With DFT-PBEsol, we obtain for cubic Ti2MoZn [#225] a magnetic moment of 0.00 μ_B/atom.

Calculations on tetragonal KMo2F6 [#119] with r2SCAN+U yield a magnetic moment of 0.00 μ_B/atom.

With DFT (r2SCAN), we obtain for orthorhombic ScAuZn [#63] a magnetic moment of 0.00 μ_B/atom.

Calculations on Y2Pt3Zn [P21/m] with DFT (r2SCAN) yield a magnetic moment of 0.00 μ_B/atom.

With DFT-PBE, we obtain for monoclinic MoAl3 [#12] a magnetic moment of 0.00 μ_B/atom.

Calculations on orthorhombic TiPt [#62] with DFT (r2SCAN) yield a magnetic moment of 0.00 μ_B/atom.

Calculations on ZrBr2Cl [C2/m] with optB86b-vdW yield a magnetic moment of 0.00 μ_B/atom.

With DFT (r2SCAN), we obtain for tetragonal CaPtGe3 [#107] a magnetic moment of 0.00 μ_B/atom.